Calculated properties

SevenNet-0 (machine-learned potential) gives YCo2Ge [Cmcm] a formation energy from the elements of -0.50 eV/atom. HSE06 hybrid DFT predicts that AgInSe2 [Pmn21] (remark: doubtful: it includes the strain energy of another functional's geometry) has a formation energy from the elements of -0.48 eV/atom. Experiment gives AgInSe2 (I-42d) a formation enthalpy of -241.8 kJ/mol. HSE06+D3(BJ) predicts that ZrSnSSe3 [Cm] has a formation energy from the elements of -0.98 eV/atom. DFT (PBEsol) gives Sr2Mg4CuAu [Amm2] (superlattice with 1/1 periodicity) a formation energy from the elements of -0.29 eV/atom.